Simulation summary

formula, space group, theory, remark, reciprocal of the direction-averaged inverse hole effective mass [m_0]
InGa4AsP4, No. 82, DFT (PBE), -, 0.180
K4Na4O2ICl3, Amm2, DFT (r2SCAN), doubtful, 1.693